Within DFT (r2SCAN), SiGe (F-43m) with Zn on 3.12% of the Ge sites (7.3×10²⁰ cm⁻³) (ordered alloy, periodic array of neutral dopants, at the undoped r2SCAN lattice, site symmetry -43m) (remark: not checked against measurements) is found to have a mean NN distance d_NN of Zn of 2.364 Å, a shift of Zn away from its nominal lattice site of 0.00 Å and an average bond length of the replaced host atom before doping of 2.402 Å. Within DFT (r2SCAN), Zn-substituted cubic BN (F-43m) ([Zn] = 2.7×10²¹ cm⁻³, 3.12% of B sites) (periodic array of neutral dopants, at the undoped r2SCAN lattice, site symmetry -43m) (remark: not checked against measurements) is found to have a mean NN distance d_NN of Zn of 1.808 Å, a shift of Zn away from its nominal lattice site of 0.00 Å, a magnetic moment per impurity atom of 0.88 Bohr magnetons and an average bond length of the replaced host atom before doping of 1.563 Å.